{"compound": "amorphous aluminum boron silicon oxide (Al0.76B0.18Si0.06O1.53)", "method": "r²SCAN+rVV10", "remark": "a learned potential made the glass", "amorphous limit of thermal conductivity (Cahill–Pohl) at 300 K [W m⁻¹ K⁻¹]": 1.4, "Cahill-Pohl minimum thermal conductivity at high temperature [W m⁻¹ K⁻¹]": 1.9, "longitudinal sound velocity v_l [km s⁻¹]": 7.87, "transverse speed of sound [km s⁻¹]": 4.39}
{"compound": "amorphous As23Sb20Se57", "method": "r2SCAN meta-GGA", "remark": "a learned potential made the glass", "static relative permittivity ε_r": 16.409}